Calculated properties

a cluster of 6 Re atoms on the clean rutile TiO2(110) surface (lowest-energy flat-lying configuration) was studied in r2SCAN+rVV10 (remark: depends on the slab's thickness), where its minimum intra-cluster Re-Re bond length equals 2.28 Å, its nearest-neighbor distance to a surface O atom equals 2.03 Å, its total Bader charge of the cluster equals 2.22 e, its sum of the Hirshfeld spin moments of the cluster atoms equals 1.2 μ_B and its binding energy of the cluster to the surface, relative to the free cluster in the same frozen geometry (positive if bound) equals 10.17 eV.

a cluster of 6 Re atoms on Si(111) with each top Si atom bonded to one CH3 (energetically best mounded or standing shape) was studied in r2SCAN+rVV10, where its minimum intra-cluster Re-Re bond length equals 2.41 Å, its nearest-neighbor distance to a surface H atom equals 2.11 Å, its total Bader charge of the cluster equals 0.22 e, its sum of the Hirshfeld spin moments of the cluster atoms equals 1.8 μ_B and its binding energy of the cluster to the surface, relative to the free cluster in the same frozen geometry (positive if bound) equals 1.88 eV.